According to B3PW91, YScCu$_2$O$_4$ (P$\bar{3}$m1) ((0001) biaxial strain, ε = -3.6%) has a calculated E$_g$ of 4.12 eV. At the rVV10 level, C10H8Br2Fe (P21) (at 3 GPa) shows a calculated E$_g$ of 2.59 eV. According to RS-DDH, C18H4Cl4As4S4 (P-1) (at 0.5 GPa) has a calculated E$_g$ of 2.00 eV. According to r2SCAN meta-GGA, BaAg$_2$SiS$_3$Se (Cmc2$_1$) has a calculated E$_g$ of 1.25 eV. At the r2SCAN+D3(BJ) level, Ta$_5$Se$_4$ (I4/m) shows a calculated E$_g$ of 0.00 eV. At the DFT-LDA level, Ru2As3P (Pm) shows a calculated E$_g$ of 0.32 eV. At the HSE06 hybrid DFT level, Cu$_6$Si$_2$O$_7$ (P2/c) shows a calculated E$_g$ of 1.58 eV. At the HSE06 hybrid DFT level, Sn$_7$Si$_2$C$_3$ (P3m1) (P = 6 GPa) shows a calculated E$_g$ of 0.00 eV. At the PBE0@PBE level, A-type La$_2$O$_3$ ((11$\bar{2}$0) biaxial strain, ε = +2%) shows a calculated E$_g$ of 6.39 eV. As measured, unstrained La2O3 (P-3m1) has a band gap of 6.0 eV. According to HSE06+D3(BJ), ZrTiSe$_2$Te$_2$ (P$\bar{3}$m1) has a calculated E$_g$ of 0.00 eV. At the PBE0 level, GaBP$_2$ (Aem2) shows a calculated E$_g$ of 1.23 eV. At the GGA-PBEsol level, Cu2MnHfS4 (I-42m) (+1% biaxial strain in the (010) plane) shows a calculated E$_g$ of 0.98 eV.